First-principles data

Crystal	Symmetry	Case	Method	Lowest optical phonon at the zone centre (negative if imaginary) [cm⁻¹]
trigonal SnSiGe₂	#156	+3% biaxial strain in the (0001) plane, other dimensions held	DFT (PBE)	52.99